Compound	Space group	System	Theory	Result
SrPdMnGe$_{2}$	I$\bar{4}$m2	-	DFT-PBEsol	electronic density of states near the Fermi level (within about 0.2 eV) 0.513 states/eV per atom; spin polarization P close to the Fermi level 18.73 %; Hill shear modulus 41.83 GPa; VRH Young's modulus 106.7 GPa; C11 141.4 GPa; C12 33.20 GPa
Hf$_{2}$NiSi$_{2}$	C2/m	(010) surface plane, 3.8 Å film	DFT-r2SCAN	γ$_{surf}$ 2.43 J m⁻²